First-principles data

r²SCAN-D4//PBE0-D3(BJ) predicts that the gas-phase reaction Al(N(CH3)2)Cl2 → AlHCl2 + CH3NCH2 (remark: not checked against measurements) has a molar reaction enthalpy at 298 K of 189.3 kJ/mol.

CCSD(T)//PBE0-D3(BJ) predicts that the gas-phase reaction SiH2(CH3)2 → C2H6 + SiH2 (remark: not checked against measurements) has a molar reaction enthalpy at 298 K of 268.5 kJ/mol.

ωB97M-V//ωB97X-D3(BJ) predicts that the gas-phase reaction Al(CH3)3 + SiH3NHSiH3 → Al(N(SiH3)2)(CH3)2 + CH4 (second reactant: a molecular model of an imide bridge; surface modeled: silicon nitride) (remark: not checked against measurements) has a ΔH of reaction at 298 K of -115.7 kJ/mol, a ΔG_rxn (100 °C, 1 bar) of -101.7 kJ/mol, a ΔG_rxn (200 °C, 1 bar) of -98.3 kJ/mol, a ΔG_rxn (300 °C, 1 bar) of -94.9 kJ/mol and a ΔG_rxn (400 °C, 1 bar) of -91.6 kJ/mol.

ωB97M(2)//PBE0-D3(BJ) gives the gas-phase reaction SiCl3OC(CH3)(CHC(CH3)(O)) → SiCl3OC(CH3)(CHC(CH2)(O)) + H (remark: not checked against measurements) a molar reaction enthalpy at 298 K of 389.4 kJ/mol.

RPBE//PBE0-D3(BJ) predicts that the gas-phase reaction Hdmap → CH3NCH2CH(CH3)OH + CH3 (Hdmap: 1-dimethylamino-2-propanol) (remark: not checked against measurements) has a molar reaction enthalpy at 298 K of 271.3 kJ/mol.

ωB97M-V//ωB97X-D3(BJ) predicts that the ligand redistribution ZrF₄(g) + Al(CH₃)₃(g) → Zr(CH₃)F₃(g) + Al(CH₃)₂F(g) (remark: not checked against measurements) has a ΔH of reaction at 298 K of 16.7 kJ/mol, a ΔG_rxn (100 °C, 1 bar) of 7.6 kJ/mol, a ΔG_rxn (200 °C, 1 bar) of 5.1 kJ/mol, a ΔG_rxn (300 °C, 1 bar) of 2.6 kJ/mol and a ΔG_rxn (400 °C, 1 bar) of 0.0 kJ/mol.

r²SCAN-D4//PBE0-D3(BJ) gives the gas-phase reaction Mo(NMe2)6 → MoH(NMe2)5 + MeN=CH2 (remark: not checked against measurements) an enthalpy change of the reaction at 298 K of 176.5 kJ/mol.

r²SCAN-D4//ωB97X-D3(BJ) gives the oxidative addition reaction Pt(CH₃)₂ + HCl → PtH(CH₃)₂Cl in the gas phase (remark: the same calculation in ωB97M-V missed its lab check on transition metals' reaction enthalpies) a ΔH of reaction at 298 K of -110.2 kJ/mol.

r²SCAN-D4//PBE0-D3(BJ) predicts that the gas-phase reaction Ti(NMe2)4 → TiH(NMe2)3 + MeN=CH2 (remark: not checked against measurements) has an enthalpy change of the reaction at 298 K of 197.5 kJ/mol.

PBE0-D3(BJ) predicts that the gas-phase reaction SiH3(OSiH3) → SiH2 + SiH3(OH) (remark: not checked against measurements) has an enthalpy change of the reaction at 298 K of 330.5 kJ/mol and a reaction entropy at 298 K and 1 bar of 150 J/(mol K).

ωB97M(2)//PBE0-D3(BJ) predicts that the gas-phase reaction GaBr3 + HF → GaFBr2 + HBr has an enthalpy change of the reaction at 298 K of 41.6 kJ/mol.

PBE0-D3(BJ)//ωB97X-D3(BJ) predicts that the gas-phase addition MoOF4 + N2H4 → Mo(NH2NH)(OH)F4 (remark: not checked against measurements) has a ΔH of reaction at 298 K of -8.2 kJ/mol.

CCSD(T)//PBE0-D3(BJ) gives the gas-phase reaction PH3 → PH2 + H a molar reaction enthalpy at 298 K of 342.1 kJ/mol.

r²SCAN+rVV10//PBE0-D3(BJ) predicts that the gas-phase reaction Al(C2H5)2Br → Al(C2H5)2 + Br (remark: not checked against measurements) has a molar reaction enthalpy at 298 K of 439.9 kJ/mol.

r²SCAN-D4//ωB97X-D3(BJ) predicts that the vapor-phase conversion of WF₆ to W(CH₃CH(CH₃)O)F₅ by protonolysis with CH₃CH(CH₃)OH (byproduct HF) (remark: the same calculation in ωB97M-V missed its lab check on transition metals' reaction enthalpies) has a ΔH of reaction at 298 K of -20.2 kJ/mol.

ωB97M-V//PBE0-D3(BJ) predicts that the gas-phase reaction In(NEtMe)3 + H2S → In(NEtMe)2(SH) + HNEtMe (remark: not checked against measurements) has an enthalpy change of the reaction at 298 K of -82.7 kJ/mol, a ΔrG (298 K, 1 bar) of -95 kJ/mol, a ΔrG (500 K, 1 bar) of -104 kJ/mol and a ΔrG (700 K, 1 bar) of -112 kJ/mol.

CCSD(T)//ωB97X-D3(BJ) predicts that the gas-phase protolysis MoCp(CO)2(NO) + HCl → MoCl(CO)2(NO) + CpH (remark: the same calculation in ωB97M-V missed its lab check on transition metals' reaction enthalpies) has a ΔH of reaction at 298 K of 115.1 kJ/mol.

r²SCAN-D4//PBE0-D3(BJ) predicts that the gas-phase reaction SiI(CH3)3 → Si(CH2)(CH3)2 + HI (remark: not checked against measurements) has a molar reaction enthalpy at 298 K of 310.7 kJ/mol.

r²SCAN-D4//ωB97X-D3(BJ) gives the protolytic elimination of HI from MoO₂I₂ + HCl to form MoO₂ClI in the gas phase (remark: the same calculation in ωB97M-V missed its lab check on transition metals' reaction enthalpies) a ΔH of reaction at 298 K of -1.0 kJ/mol.

r²SCAN-D4//PBE0-D3(BJ) predicts that the gas-phase reaction Ti(OEt)4 + H2O → Ti(OH)(OEt)3 + EtOH (remark: not checked against measurements) has an enthalpy change of the reaction at 298 K of 10.6 kJ/mol.

RPBE//PBE0-D3(BJ) gives the gas-phase reaction SiH3OC(CF3)(CHC(CF3)(O)) → SiHOC(CF3)(CHC(CF3)(O)) + H2 (remark: not checked against measurements; a ground state's spin is unsure) a molar reaction enthalpy at 298 K of 91.1 kJ/mol.

PBE0-D3(BJ) predicts that the gas-phase reaction SiI2 → SiI + I has a molar reaction enthalpy at 298 K of 272.4 kJ/mol and a reaction entropy at 298 K and 1 bar of 114 J/(mol K).

optB88-vdW//PBE0-D3(BJ) predicts that the gas-phase reaction CH2NH → CH2N + H has a molar reaction enthalpy at 298 K of 360.0 kJ/mol.

PBE0-D3(BJ) predicts that the gas-phase reaction Al(C2H5)2I → Al(C2H5)(CH2)I + CH3 (remark: not checked against measurements) has a molar reaction enthalpy at 298 K of 341.1 kJ/mol and a reaction entropy at 298 K and 1 bar of 171 J/(mol K).

ωB97M-V//ωB97X-D3(BJ) gives the gas-phase oxidative addition MoCp2 + H2 → MoH2Cp2 (remark: this method missed its lab check on transition metals' reaction enthalpies) a ΔH of reaction at 298 K of -106.0 kJ/mol, a ΔG_rxn (100 °C, 1 bar) of -51.1 kJ/mol, a ΔG_rxn (200 °C, 1 bar) of -36.7 kJ/mol, a ΔG_rxn (300 °C, 1 bar) of -22.2 kJ/mol and a ΔG_rxn (400 °C, 1 bar) of -7.8 kJ/mol.

ωB97M-V//PBE0-D3(BJ) gives the gas-phase reaction InCl2(NMe2) → InHCl2 + MeN=CH2 (remark: not checked against measurements) an enthalpy change of the reaction at 298 K of 90.6 kJ/mol, a ΔrG (298 K, 1 bar) of 42 kJ/mol, a ΔrG (500 K, 1 bar) of 5 kJ/mol and a ΔrG (700 K, 1 bar) of -31 kJ/mol.

r²SCAN-D4//ωB97X-D3(BJ) predicts that the gas-phase ligand exchange MoCp(CO)2(NO) + AlH3 → MoH(CO)2(NO) + AlH2Cp (remark: not checked against measurements) has a ΔH of reaction at 298 K of 219.5 kJ/mol.

ωB97M-V//ωB97X-D3(BJ) gives the oxidative addition reaction W(CO)₅ + SiH₂Cl₂ → W(SiH₂Cl)Cl(CO)₅ in the gas phase (remark: this method missed its lab check on transition metals' reaction enthalpies) a ΔH of reaction at 298 K of -54.2 kJ/mol, a ΔG_rxn (100 °C, 1 bar) of 7.4 kJ/mol, a ΔG_rxn (200 °C, 1 bar) of 24.4 kJ/mol, a ΔG_rxn (300 °C, 1 bar) of 41.2 kJ/mol and a ΔG_rxn (400 °C, 1 bar) of 57.9 kJ/mol.

PBE0-D3(BJ)//ωB97X-D3(BJ) predicts that the gas-phase reaction HfCl4 + Si(CH3)(OSiH3)3 → Hf(CH3)Cl3 + SiCl(OSiH3)3 (second reactant: a molecular model of a methyl; surface modeled: a low-k organosilicate) (remark: not checked against measurements) has a ΔH of reaction at 298 K of 95.0 kJ/mol.

r²SCAN-D4//ωB97X-D3(BJ) gives the gas-phase abstraction Rh(acac)(cod) + H → Rh(CH3C(O)CHC(CH2)O)(cod) + H2 (acac: acetylacetonate, cod: 1,5-cyclooctadiene) (remark: the same calculation in ωB97M-V missed its lab check on transition metals' reaction enthalpies) a ΔH of reaction at 298 K of -57.9 kJ/mol.

PBE0-D3(BJ)//ωB97X-D3(BJ) predicts that the gas-phase abstraction Rh(acac)3 + OH → Rh(CH3C(O)CHC(CH2)O)(acac)2 + H2O (acac: acetylacetonate) (remark: the same calculation in ωB97M-V missed its lab check on transition metals' reaction enthalpies) has a ΔH of reaction at 298 K of -97.4 kJ/mol.

PW6B95-D3(BJ)//ωB97X-D3(BJ) predicts that the ligand redistribution WOCl₄(g) + BH₃(g) → WH(O)Cl₃(g) + BH₂Cl(g) (remark: not checked against measurements) has a ΔH of reaction at 298 K of -21.5 kJ/mol.